formula  case  functional  remark  result
wurtzite-structure ZnO(10-10) fluorinated with 11.9 F/nm²  etch step *ZnF + HF(g) → *ZnF-F + H (on 1 O), where F is shared with Zn and Zn (HF splitting its H-F bond), at a site with one Zn that starts bonded to O at 1.88, O at 1.93, O at 1.99 and F at 2.05 Å, 1.34 nm² cell  r²SCAN+rVV10  the saddle covers only a later part of the step; the surface is metastable, as it has a lower form; charges from the smooth valence density  net Bader charge on the atoms originating from the gas at the transition state -0.09 e
SnO₂(110) (rutile, P4_2/mnm, clean surface)  etch step NF3(g) → 2 F (each on 1 Sn) + NF (on 1 O) (NF3 breaking its N-F bond), 1.29 nm² cell  r²SCAN+rVV10  sensitive to the slab's thickness; charges from the smooth valence density  net Bader charge on the atoms originating from the gas at the transition state -0.04 e; net Bader charge on the atoms originating from the gas, with the products adsorbed -0.78 e
α-quartz SiO₂(10-10) with a vicinal silanol density of 7.6 nm⁻²  etch step (*O)2SiF2 + Cl2(g) → (*O)SiClF2 + *OCl (Cl2 breaking the Si-O back bond; once the site has reacted with 1 HF), 1.31 nm² cell  r²SCAN+rVV10  charges from the smooth valence density  net Bader charge on the atoms originating from the gas at the transition state -0.43 e; net Bader charge on the atoms originating from the gas, with the products adsorbed -0.51 e